Calculated properties

## Ni3Si (Pm-3m), Ti migration by the vacancy mechanism, on Ni's site, paired with a vacancy of Ni
DFT-r2SCAN results
remark: this method missed its lab check; an upper bound
activation energy of diffusion at a fixed vacancy concentration: 0.98 eV

## 3C-SiC (space group F-43m) doped with 1.5×10²¹ cm⁻³ Be occupying 3.12% of the Si sites, periodic array of neutral dopants, at the undoped r2SCAN lattice, site symmetry 3m, no spin-orbit coupling
DFT-r2SCAN results
remark: not checked against measurements; another form is close in energy, and other methods may prefer it; its carriers are neither clearly free nor bound
band velocity relative to the undoped band's (corrected for the array's band folding, valence band, at the level that one hole per dopant would reach): 0.95
spectral weight kept by the unfolded band (valence band, at the level that one hole per dopant would reach): 80 %
share of the band on Be (valence band, at the level that one hole per dopant would reach): 4.5 %
share of the band on the replaced atom before doping (valence band, at the level that one hole per dopant would reach): 0.8 %

## bare Rh(111), band of the symmetric Rh-Al stretch of Al bonded to two C and three Rh (mixed with the motion of the slab's own bonds; one mode per cell) at the reacting site after the step AlMe3 → AlMe2* + Me*, 1.0 nm² cell
r2SCAN+rVV10 results
remark: the product may have lower forms
mean length of the stretching bonds: 2.435 Å
Cartesian force constant between the bond's two atoms (along the bond): 5.3 eV/Å²
share of the named motion in the band: 53 %

## LaF₃(0001) facet, ligand transfer F* + SiFCl3 → Cl* + SiF2Cl2, which hands Cl to a top La atom (originally bonded to 9 F), 1.33 nm² cell
HSE06-D3(BJ)//r2SCAN+rVV10 results
remark: r2SCAN+rVV10 missed its lab check on barriers; a lower path may exist; a more strongly bound state lies off this path; other bonds change too
overall barrier (largest rise from any state to a later one, desorption included): 0.50 eV

## reaction Cu(Me-amd)* → Cu(CH3NC(CH3)NCH2)* + H* on Al-terminated θ-CuAl2(001) precovered with 16.4 H per nm², 1.46 nm² cell, Me-amd: N,N'-dimethylacetamidinate
harmonic transition-state theory on optB88-vdW//rev-vdW-DF2 results
remark: the same calculation in rev-vdW-DF2 missed its lab check on clean surfaces' barriers; the barrier may be too high, as the path starts above the reactants' lowest state; the surface itself rearranges; the layer rearranges into a higher form than its reference, and a lower one may exist; the search may have missed a lower arrangement of the layer; may include a further rebuilding of the surface; may be too fast, as any rise to the separated fragments isn't counted
log10 of the reaction probability per collision from the gas (300 °C, if the layer doesn't block it): 0.0

## interfacial F at coincident Cu(111)/3C-SiC(1̄1̄1̄) (C-terminated), one solute atom per 0.72 nm², matched at 13:9 surface cells, rotated by 13.9°, SiC strained by -1.4% and -1.4%
RPBE results
remark: the same calculation in r2SCAN missed its lab check; an idealized interface, with no sites tried inside the SiC
Rice-Wang change in the work of separation per solute atom (negative if embrittling) (solute on the Cu fracture surface): -1.69 eV

## gallium arsenide, Si-vacancy pair (Si_As–V_Ga), net spin 0 μB at charge 0 and 1 μB at charge -1
DD-r2SCAN results
remark: it has rearranged away from the named sites; the same atoms are lower as another defect; one charge is never the lowest (negative U); such values missed their lab check
relaxation energy (charge -1, from the geometry of charge 0): 0.71 eV

## dititanium nitride (#136), Ir substitutional on N (Ir_N), rich limits set by the pure elements or spontaneous vacancies, ignoring other compounds
RPBE on r2SCAN geometries results
remark: not checked against measurements
solution energy (Ti-rich, Ir from bulk Ir): 2.41 eV
solution energy (N-rich, Ir from bulk Ir): 5.96 eV

## O-transfer channel of the gas-phase Co(CH₂CHCH₂)(CO)₂ + N₂O reaction leading to CoO(CH₂CHCH₂)(CO)₂ + N₂
ωB97M-V//ωB97X-D3(BJ) results
remark: this method missed its lab check on activation energies; a far lower saddle may exist
activation enthalpy at 298 K (from separated reactants, triplet path): 87.4 kJ/mol

## the reaction Al(CH3)2Cl* → Al(CH3)2* + Cl* on Al-terminated Al3Ta(110) precovered with 5.7 I per nm², 1.4 nm² cell
RPBE//rev-vdW-DF2 results
remark: the layer rearranges into a higher form than its reference, and a lower one may exist; any barrier to entering the layer is left out
energy of the transition state relative to the gas-phase reactant: 0.66 eV

## rutile TiO2 with 1 La for Ti and 1 interstitial Li in 16 formula units, lowest arrangement found, stress-free, space group P1, the ideal rutile cell's axes a ≤ b
DFT-PBEsol results
remark: not checked against measurements; the rutile cell is partly reconstructed; the rutile cell can't hold a distortion that may lower it
lattice constant a: 4.645 Å
lattice constant b: 4.695 Å
lattice constant c: 2.994 Å
volume per formula unit: 32.64 Å³
largest deviation of a cell angle from 90°: 1.1 degrees

## copper (#225), tantalum atoms randomly occupying copper lattice sites, 12.0 per 100 lattice sites, atoms at rest, averaged over directions
r2SCAN + Kubo-Greenwood on PBEsol geometries results
residual resistivity: 123 μΩ cm
residual resistivity per defect concentration: 10 μΩ cm per % of sites

## carbon (#227), interstitial hydrogen at an intrinsic stacking fault on the (111) plane, charge +1
PBEsol on rescaled r2SCAN geometries (VASP) results
remark: not checked against measurements; a relaxation didn't converge
segregation energy (on the lowest site in the fault, negative if bound): -0.185 eV

## short-circuited Cr(001)/BaTiO₃(001)/Cr(001) capacitor with a tetragonal P4mm film, 16 cation planes thick, ending in TiO2 below and BaO above, bcc Cr strained to fit the film, abrupt single-domain model, polarized away from the top interface, reached by spontaneous reversal from the opposite polarity
r2SCAN+rVV10 results
remark: not checked against measurements; carriers spilled into the film in r2SCAN+rVV10, so barriers and fields reflect a pinned band edge, not the interface
out-of-plane electric field in the film (negative if it opposes the polarization): 1.7 MV/cm

## step SiH₃N(CH₃)₂* → SiH₂N(CH₃)₂* + H* on EtCp-precovered NiSi(111) (Ni/Si termination, 1.9 EtCp nm⁻²), 1.54 nm² cell
harmonic transition-state theory on r2SCAN+rVV10//rev-vdW-DF2 results
remark: the same calculation in rev-vdW-DF2 missed its lab check on clean surfaces' barriers; the saddle has no imaginary mode on a rigid slab; any barrier to entering the layer is left out; the saddle is mainly another motion than the bond's breaking; may be too fast, as any rise to the separated fragments isn't counted
log10 of the reaction probability per collision from the gas (300 °C, if the layer doesn't block it): -0.1

## HfSiO4 (I41/amd), N on O's site next to Ti on Hf's site, charge 0, spin 1/2, about Cs symmetry, nucleus: O with 1 Si at 1.63 Å and 2 Hf at 2.11 to 2.28 Å, 2.86 Å from the atom with the most spin, mean of 2 alike
DD-PBE0 on HSE06 geometries results
remark: the sign means little, as η is near 1
quadrupole coupling eQVzz/h of ¹⁷O: 2.76 MHz

## In-Ga-Zn oxide (amorphous, 1:4:1 metal atomic ratio), O atom (bonded to 2 Ga and 1 Zn; 2.93 Å from the defect) at an O vacancy holding two H (charge +2; as one H on metal and a hydroxyl; the missing O was bonded to 3 Ga; nearest metals Ga at 1.5 Å, Zn at 2.9 Å, Ga at 3.0 Å, Ga at 3.0 Å and Ga at 3.0 Å)
HSE06 on r2SCAN geometries results
remark: such values missed their lab check; a learned potential made the glass; includes a lasting rearrangement of the glass
quadrupole coupling C_Q of ¹⁷O: 5.07 MHz

## polar orthorhombic (Pca21) Hf0.5Zr0.5O2 with Ba on 3.12% of the cation sites and compensating vacancies on 1.56% of the O sites, (111) film at 0% biaxial strain, one quasi-random Zr16Hf15BaO63 cell, uniform polarization reversal with oxygen crossing the cation planes, through Pbcm
HSE06 on r2SCAN+rVV10 geometries results
remark: not checked against measurements
switching barrier: 170.1 meV per formula unit

## reaction RhF6(g) + 2 Al(CH3)2Cl(g) + 3 H2(g) → RhAl(s) + Al(CH3)Cl2(g) + 3 CH3(g) + 6 HF(g)
r2SCAN+rVV10//rev-vdW-DF2 results
remark: this method missed its lab check, putting depositions too far uphill
electronic reaction energy: -4.57 eV
reaction free energy with each gas at 1 bar (200 °C): -7.19 eV
reaction free energy with each gas at 1 bar (300 °C): -7.76 eV
reaction free energy with each gas at 1 bar (400 °C): -8.32 eV

## a shorted capacitor of wurtzite ZnO (0001) between Ta-ended TaC(111) electrodes, 8 cation planes thick, rock-salt TaC strained to fit the film, single domain
PBEsol on r2SCAN+rVV10 geometries results
remark: the same calculation in HSE06 missed its lab check; an interface reacted; sensitive to the k-mesh; carriers spilled into the film in r2SCAN+rVV10, so barriers and fields reflect a pinned band edge, not the interface
electron barrier (interface that the polarization points away from): -1.02 eV
electron barrier (interface that the polarization points toward): -0.30 eV
hole barrier (interface that the polarization points away from): 1.72 eV
hole barrier (interface that the polarization points toward): 1.00 eV

## α-cristobalite SiO2(101) with 4.9 single silanols per nm², Cl atom (in Cl3V; bonded to V) of the adsorbed product of the step O-H* + VCl4 → O-VCl3* + HCl, coverage 0.61 per nm²
HSE06 ΔSCF on r2SCAN+rVV10 geometries results
remark: its lab check passed, but had no case like this; the product may have lower forms
core-level Cl 2p3/2 binding energy (from the vacuum level of the adsorbate-free surface, calibrated to one measured line): 204.23 eV

## dissociation of adsorbed SiH₄ into adsorbed SiH₃ and H on Br-covered, Si-terminated tetragonal MoSi₂(112) (6.5 Br nm⁻²), 1.24 nm² cell
RPBE//rev-vdW-DF2 results
remark: not checked against measurements; the surface itself rearranges; the layer rearranges into a higher form than its reference, and a lower one may exist; the layer has a lower arrangement that the search missed
reaction energy (each species adsorbed separately): 0.47 eV

## c-boron phosphide, F substitutional on P (F_P)
DD-RSH-CAM results
remark: a charge may not be stable
highest stable charge: 2 e

## regular Si–O bond near the interface of orthorhombic-phase Hf₀.₅Zr₀.₅O₂(100) on amorphous SiO₂, 0.1 Å into the amorphous SiO2 from interface 2, total charge 0, reaction: among the atoms of Si-O + H2, a step that breaks Si-O and H-H and forms Zr-O, Si-H and O-H
HISS results
remark: one path at one site in one model; not checked against measurements
reaction energy (final less initial state): 1.85 eV